Calculated properties

crystal & space group & case & functional & remark & γ$_{surf}$ [J/m2] \\
\hline
YIn11N12 & Pmc21 & (100) surface & r²SCAN+rVV10 & - & 1.7 \\
Sr$_3$LaTiNb$_3$O$_{12}$ & R$\bar{3}$m & (22$\bar{4}$3)-oriented surface & DFT (r2SCAN) & - & 1.4 \\
Cu2Mg2Hg3CdGa2Te10 & C2 & (10-1) surface & r²SCAN+rVV10 & - & 0.4 \\
ZnNiMnF$_6$ & P4$_2$nm & (210)-oriented surface & r²SCAN+U & - & 0.7 \\
MgZn$_4$Te$_5$ & P3m1 & (10$\bar{1}$0)-oriented surface & r²SCAN+rVV10 & - & 0.4 \\
Rb$_3$Cu$_5$Se$_5$ & C222$_1$ & (101)-oriented surface & DFT-PBEsol & perhaps lowered by a distortion & 0.2 \\
GeSb$_3$O$_6$ & P2$_1$ & (012)-oriented surface & DFT (r2SCAN) & - & 0.2 \\
Sn$_{23}$O$_{44}$ & P2/m & (30$\bar{1}$)-oriented surface & DFT (r2SCAN) & - & 1.1 \\
Ca3Ta4N8 & R-3m & (01-12) surface & DFT (r2SCAN) & - & 1.0 \\
anduoite (ruthenium diarsenide) & - & (110)-oriented surface & DFT (r2SCAN) & - & 1.6 \\
TiMnCo$_4$Zn$_2$ & P4/mmm & (112)-oriented surface & DFT-PBEsol & - & 2.5 \\
Fe$_2$CoAs$_2$P$_4$ & P$\bar{1}$ & (10$\bar{1}$)-oriented surface, spin-unpolarized & DFT (r2SCAN) & - & 1.6 \\
HgGe$_5$Si$_2$SbAs & P3m1 & (10$\bar{1}$2)-oriented surface & DFT (r2SCAN) & perhaps lowered by a distortion & 0.8 \\
Ti$_3$BeB$_5$ & P$\bar{6}$2m & (10$\bar{1}$1)-oriented surface & DFT (r2SCAN) & - & 3.6 \\
barium hexatitanate (BaTi$_6$O$_{13}$) & P$\bar{1}$ & (21$\bar{1}$)-oriented surface & DFT (r2SCAN) & - & 0.9 \\
WO3 & P4/nmm & (112) surface & r²SCAN+rVV10 & - & 0.7 \\